Q: What does HSE06 give for Cu_Al in alpha-Al2O3 (charge -1, spin 1/2, about C1 symmetry, nucleus: O with 3 Al at 1.81 to 1.91 Å and 1 Cu at 1.98 Å, 1.98 Å from the atom with the most spin, mean of 2 alike)?
A: The oxygen-17 hyperfine interaction tensor eigenvalue closest to zero is -7.10 MHz, the ¹⁷O HFC principal value Aii (second largest in magnitude) is -7.28 MHz, the principal component of A(¹⁷O) with the largest absolute value is -21.2 MHz and the core contribution to the ¹⁷O Fermi contact term is 2.88 MHz.